Computed values

Calculations on the (100) LaAu₂Ag₂ surface (I4/mmm) (6.0 Å thin film) with r²SCAN yield a mean NN distance of 2.832 Å, an extent of the slab's atomic coordinates along the surface normal of 3.941 Å and a shortest nearest-neighbor distance of 2.728 Å. Calculations on a N atom occupying a Si lattice site (N_Si) (site 1 of 4) in Ge₃Si (P3m1) (1-in-12 replacement) with r²SCAN yield a lattice constant a of 3.926 Å, a lattice constant c of 25.79 Å, an average distance from the dopant site to its 4 nearest neighbors of 2.081 Å and a volumetric strain based on volume per atom of -2.389 %.